Formula & Space group & Case & Theory & Result \\
\hline
MnSiAs2O6 & P21/c & - & r²SCAN+U & net magnetic moment 0.00 μB per atom \\
FeRuIrGe & P4/nmm & - & r2SCAN & formation energy -0.14 eV per atom \\
GeSiHCl & P3m1 & - & r2SCAN & density 2.55 g/cm³; energy above competing phases 107 meV/atom; cohesive energy 3.40 eV/atom \\
Y$_{10}$Pt$_{5}$Bi & P4/nbm & - & r2SCAN & shear modulus 17 GPa; Young's modulus 47 GPa \\
CsCdAl$_{2}$As$_{3}$ & P4$_{2}$/mmc & - & r2SCAN & net magnetic moment 0.00 μB per atom \\
Si$_{5}$O$_{4}$N$_{4}$ & Pmc2$_{1}$ & (010) surface & r2SCAN & surface energy 1.79 J/m² \\
LaI$_{2}$F & I4/m & - & r²SCAN+rVV10 & theoretical band gap 2.58 eV \\
BeSiAs$_{2}$ & Pna2$_{1}$ & - & r²SCANh & formation energy -0.30 eV per atom \\